* BeZnS2 [P-4m2], +1.5% uniaxial strain along [001]: PET-OMat-S (machine-learned potential) κl,avg (300 K) 23.95 W/mK, 300 K lattice thermal conductivity (LTC) transverse to the c axis 27.08 W/mK, lattice thermal conductivity in the c direction at 300 K 17.68 W/mK, average κL at 300 K (isotopically pure) 26.11 W/mK